Simulation summary

With r2SCAN+rVV10, we obtain for potassium monophosphide (P2$_1$2$_1$2$_1$) an energy of formation of -0.6 eV/atom.

Calculations on Co$_4$Pt$_3$Rh (Pmm2) with r2SCAN yield an energy of formation of -0.1 eV/atom.

With optB86b-vdW, we obtain for Ra5Pb2Te4 (R-3m) an energy of formation of -1.4 eV/atom.

With r2SCAN, we obtain for As$_2$BaGaLiO$_5$Sc$_2$Sr$_2$ (I$\bar{4}$m2) an energy of formation of -2.6 eV/atom.

Calculations on CaO$_9$V$_4$ (P4/n) with r2SCAN+U yield an energy of formation of -2.7 eV/atom.

Calculations on Al3B2 (C2/m) with r2SCAN yield an energy of formation of 0.0 eV/atom.

With r2SCAN, we obtain for CGeMn$_2$V (Cmcm) an energy of formation of -0.2 eV/atom.

With r2SCAN, we obtain for PdZn$_{11}$ (P6$_3$/mmc) an energy of formation of -0.1 eV/atom.

With r2SCAN, we obtain for BaIn$_2$Se$_6$Zr (P$\bar{1}$) an energy of formation of -1.3 eV/atom.

Calculations on B$_3$CoFe$_4$ (I4/mcm) with PBEsol yield an energy of formation of -0.3 eV/atom.

Calculations on cementite-type Pd$_3$Si with revTPSS yield an energy of formation of -0.6 eV/atom. In the lab, it shows a formation enthalpy of -252.3 kJ/mol.

With r2SCAN, we obtain for CoBaTe3 (#62) an energy of formation of -0.8 eV/atom.

Calculations on Fe$_3$TaVY (R3m) with PBEsol yield an energy of formation of -0.1 eV/atom.

With r2SCAN+rVV10, we obtain for FeCN4H7S (P-1) an energy of formation of -0.3 eV/atom.

Calculations on CoFO$_2$Sr (P2$_1$/c) (treated as non-magnetic) with r2SCAN+U yield an energy of formation of -2.5 eV/atom.

Calculations on α-quartz germanium(IV) oxide with r2SCAN yield an energy of formation of -1.8 eV/atom. In the lab, it shows a formation enthalpy of -551 kJ/mol (hexagonal, 298 K).

With r2SCAN, we obtain for Ga$_3$OTi$_5$ (P6$_3$/mcm) an energy of formation of -1.1 eV/atom.

With r2SCAN, we obtain for Au$_5$La$_3$Si$_2$ (P$\bar{6}$m2) (treated as non-magnetic) an energy of formation of -0.8 eV/atom.

With r2SCAN, we obtain for CPt$_3$ (P$\bar{1}$) an energy of formation of 0.1 eV/atom.

With r2SCAN+rVV10, we obtain for YNiTiS5 (P-1) an energy of formation of -1.3 eV/atom.

With r2SCAN, we obtain for BeIn2O4 (I4/mmm) (no spin) an energy of formation of -1.7 eV/atom.

Calculations on Bi2PdHfSe6 (C2/m) with r2SCAN+rVV10 yield an energy of formation of -0.7 eV/atom.

With r2SCAN+rVV10, we obtain for AgNaPdSe$_2$ (Cmc2$_1$) an energy of formation of -0.6 eV/atom.

Calculations on orthorhombic CsSnBr3 (Pnma) with r2SCAN yield an energy of formation of -1.4 eV/atom.

Calculations on AlGeN$_3$Zn (Pna2$_1$) with r2SCAN yield an energy of formation of -0.8 eV/atom.

With r2SCAN, we obtain for Tl4TiO4 (P42/n) an energy of formation of -1.6 eV/atom.

Calculations on Fe2TcO5 (C2/c) with r2SCAN+U yield an energy of formation of -1.7 eV/atom.

With r2SCAN+rVV10, we obtain for Be2TeSe (P-4m2) an energy of formation of -0.7 eV/atom.

With r2SCAN+rVV10, we obtain for Cs$_2$FeS$_4$V (F222) an energy of formation of -0.9 eV/atom.

With r2SCAN+U+rVV10, we obtain for Br$_7$CrIn (P6$_3$/mmc) an energy of formation of -0.6 eV/atom.

Calculations on GeLuMo (P$\bar{6}$2m) with r2SCAN yield an energy of formation of -0.4 eV/atom.

Calculations on Fe2Ni2Ir (P21/m) with r2SCAN yield an energy of formation of -0.1 eV/atom.